Simulation summary

NaLi4NBr2 in R-3m was studied in DFT-HSE06, where its computed electronic band gap equals 2.51 eV.
Within DFT-HSE06, thallium tetrafluoroaluminate (TlAlF4) in I4/mcm, tetragonal is found to have a computed electronic band gap of 5.42 eV.